Simulation summary

spinel magnesium orthosilicate by DD-r2SCANH → computed band gap 9.0 eV [experimental value: Mg2SiO4 (forsterite, Pnma): band gap = 8.4 eV (single crystal)]
(110) B4CO4 surface (I-4), 12.1 Å film by MVS → computed band gap 5.0 eV
ordered Hf0.5Ti0.5TaSe4 (Cm) by mBEEF → computed band gap 0.0 eV
NbRhSb (F-43m), (110) surface, 10.9 Å film by PBEsol+DMFT → computed band gap 0.0 eV